Simulation summary

crystal; space group; system; method; calculated E_g (LDA) [eV]; lab value
HfGeO4; I41/a; compare: mixture; DFT (LDA); 4.32; -
Mg4NiCu; P6_222; compare: mixture; DFT (LDA); 0.00; -
rock salt hafnium nitride; -; compare: structure; DFT (LDA); 0.00; band gap 0 eV (a metal, no gap)
Zr6CoAl2; P-62m; compare: mixture; DFT (LDA); 0.00; -
Zr3AlC2 MAX phase; -; compare: mixture; DFT (LDA); 0.00; -